DFT results

compound  space group  case  functional  remark  heat of formation [eV atom⁻¹]  measured
InBNAs  P3m1  -  rev-vdW-DF2  -  -0.08  -
BiSbS3  No. 5  -  WC  -  -0.37  -
NaNO2  No. 44  -  PBEsol+D3(BJ)  doubtful: it includes the strain energy of another functional's geometry  -0.99  formation enthalpy = -359 kJ/mol (rhombic, 298 K)
Pb3Se2Te  No. 12  C2/m-ordered  PET-OMat-S (machine-learned potential)  -  -0.51  -
indium gallium aluminum nitride (In3Ga2Al3N8)  No. 6  -  AM05  doubtful: it includes the strain energy of another functional's geometry  -0.55  -
WPtS3Te  P3m1  -  LDA  doubtful: it includes the strain energy of another functional's geometry  -0.20  -
Sr-La compound SrLa  No. 65  -  PET-MAD-S 1.6 (machine-learned potential)  -  0.13  -
SnGe2Te3  No. 123  -  PET-OMat-S (machine-learned potential)  -  -0.13  -